## AlZn2CuS4 (I-4)
DFT (PBEsol) results
bulk modulus: 85 GPa

## ZrMoN (P4/nmm)
DFT (PBEsol) results
bulk modulus: 263 GPa

## Mg2NaCsP2 (P4mm)
PET-OMat-S (machine-learned potential) results
bulk modulus: 21 GPa

## Mg2B2C (C2/m)
HSEsol results
bulk modulus: 79 GPa

## RuTi2Hf (P4/mmm)
DFT (PBEsol) results
bulk modulus: 151 GPa

## AsSeCl (P21/m)
HSE06+D3(BJ) results
bulk modulus: 26 GPa

## CoZr2As4 (P-4m2)
PET-OMat-S (machine-learned potential) results
bulk modulus: 114 GPa

## AlScSi (Cmcm)
DFT (PBEsol) results
bulk modulus: 103 GPa

## V6PtSi (Pm-3)
DFT (r2SCAN) results
bulk modulus: 223 GPa

## NiRh3 (P-6m2)
DFT (PBEsol) results
remark: not the ground state; doubtful
bulk modulus: 275 GPa

## K4SeS3 (P3m1)
PET-OMAD-S (machine-learned potential) results
bulk modulus: 17 GPa

## V4CuGa (Cmmm)
MACE-MPA-0 (machine-learned potential) results
bulk modulus: 134 GPa

## ZnAlAsS (R3m)
DFT (PBEsol) results
bulk modulus: 73 GPa

## Al2S2Te (I41md)
DFT (r2SCAN) results
bulk modulus: 32 GPa

## AlGa4P3NSb (Cm)
PET-MAD-S 1.6 (machine-learned potential) results
bulk modulus: 81 GPa

## SnCd2SiAs4 (I-4)
DFT (PBEsol) results
bulk modulus: 60 GPa

## GaInAu2Te4 (P1)
rVV10 results
bulk modulus: 22 GPa

## CdPt3 (P-6m2)
DFT (PBEsol) results
bulk modulus: 225 GPa

## In2Al2AsSb3 (R3m)
MACE-MPA-0 (machine-learned potential) results
bulk modulus: 45 GPa

## ZnHgCdMg2S5 (Cm)
DFT (PBEsol) results
bulk modulus: 62 GPa

## ZnPtSi (P4/nmm)
DFT (PBEsol) results
bulk modulus: 140 GPa

## SnCuCoTi (F-43m)
DFT (PBEsol) results
bulk modulus: 167 GPa

## RbNaTe (F-43m)
DFT (PBEsol) results
bulk modulus: 15 GPa

## V4WSc (F-43m)
PET-OMAD-S (machine-learned potential) results
bulk modulus: 165 GPa

## SnNiPd2 (P4/mmm)
DFT (PBEsol) results
bulk modulus: 181 GPa

## CsVOBr4 (C2)
DFT (PBEsol) results
bulk modulus: 8 GPa

## ReW2TaP4 (P-6m2)
DFT (PBEsol) results
bulk modulus: 249 GPa

## ZnPd2Mg2 (Immm)
hybrid DFT (HSE06) results
bulk modulus: 86 GPa

## Rb2TeO4 (I4/mmm)
DFT (PBEsol) results
bulk modulus: 60 GPa

## Hf2YN3 (P-3m1)
hybrid DFT (HSE06) results
bulk modulus: 244 GPa

## GaCoIrSc (F-43m)
hybrid DFT (HSE06) results
bulk modulus: 187 GPa

## InW3 (Pm-3n)
MACE-MPA-0 (machine-learned potential) results
bulk modulus: 260 GPa